Simulation summary

We ran r2SCAN+rVV10 on chalcopyrite AgGaS2 and found that its magnetic moment per atom is 0.00 μ_B/atom.

When MnNi3Ge2 (P21/m) (elements: metals) is calculated with r2SCAN+rVV10, the E_form of the lowest-energy stoichiometric antisite pair is 0.43 eV.

When V2O3(SeO4)2 (C2/c) is calculated with HSE06, the static εr is 11.3.

When a Fe2Co3Ga(11-21) slab (P-3m1) is calculated with r2SCAN, the surface energy σ is 2.59 J/m2.

When La5InSe4 (I4/m) is calculated with the RPA on formation and cohesion (on r2SCAN's orbitals), the E_f (RPA) is -1.78 eV per atom.

We ran r2SCAN on HgMoTe2 (R3m) and found that its magnetic moment per atom is 0.00 μ_B/atom.

When the (110) surface of Zr3S (P42/n) is calculated with r2SCAN, the surface energy σ is 1.55 J/m2.

When YbBr2 (Pbca) is calculated with r2SCAN, the shear modulus G is 15 GPa and the E-modulus is 40 GPa.

When K2HgSnSe4 (I-42m) is calculated with r2SCAN+rVV10, the bulk modulus B is 26 GPa.

We ran r2SCAN on Ti2Ni21B6 (Fm-3m) and found that its calculated density is 8.26 g cm⁻³, its decomposition energy ΔEd (compound minus competing phases) is -4 meV per atom, its cohesive energy (E_coh) is 5.33 eV per atom and its density of states at the Fermi energy is 0.68 per eV per atom.

We ran HSE06+D3 on Ga4SnBi2Te (I-42m) and found that its magnetic moment per atom is 0.00 μ_B/atom.

When a Pt2Cd(118) slab (I41/amd) is calculated with RPBE, the electron work function is 4.67 eV.

When a RuIn32As7P24(1-10) slab (P1) is calculated with r2SCAN, the surface energy σ is 0.63 J/m2.

We ran derived from HSE06, and from the study of self-trapping (r2SCAN, with the carrier's self-interaction removed), with any spin-orbit correction on SrPrInO4 (P212121) (remark: 4f levels left out) and found that its calculated band gap (including any spin-orbit correction) minus the self-trapped hole level depth is 2.82 eV.

When the (100) surface of YMn2GeC (Cmcm) is calculated with r2SCAN, the surface energy σ is 1.82 J/m2.

We ran r2SCAN on BaRh2In5 (Immm) and found that its E_form of the lowest-energy stoichiometric antisite pair is 1.63 eV.

We ran r2SCAN on CaCu9Ga2 (I41/amd) and found that its calculated density is 7.56 g cm⁻³, its decomposition energy ΔEd (compound minus competing phases) is 26 meV per atom, its cohesive energy (E_coh) is 3.69 eV per atom and its density of states at the Fermi energy is 0.37 per eV per atom.

When a MgCuZn(121) slab (Imma) is calculated with r2SCAN, the surface energy σ is 1.35 J/m2.

We ran r2SCAN on YPd8Au2 (C2/m) and found that its shear modulus G is 48 GPa and its E-modulus is 131 GPa.

When a neutral Fe vacancy in FeIr4 (I4/m) is calculated with r2SCAN, the change in net magnetic moment per vacancy is 3.44 μ_B.

We ran r2SCAN on K3AlO3 (C2/m) and found that its cell volume per atom is 17.1 Å^3/atom.

When Mg2P2Se6 (R-3) is calculated with HSE06, the calculated Eg is 3.01 eV.

We ran r2SCAN0 on Sr2Zr7O16 (R-3) (remark: without LO-TO splitting) and found that its highest phonon wavenumber at q = 0 (without LO–TO splitting) is 802 cm⁻¹.

We ran band alignment (HSE06, as a correction to r2SCAN) on the (10-14) surface of ScGa(BO3)2 (R-3) and found that its HSE06 electron injection barrier from cubic SiC is 2.11 eV, its HSE06 valence band offset (hole barrier) from cubic SiC is 2.17 eV and its HSE06 barrier height min(Φe, Φh) from SiC (cubic) for the most stable surface orientation is 2.11 eV.